Calculated properties

We ran r²SCAN on HfTi₂C₂N [I4mm] and found that its ΔEf is -1.34 eV atom⁻¹.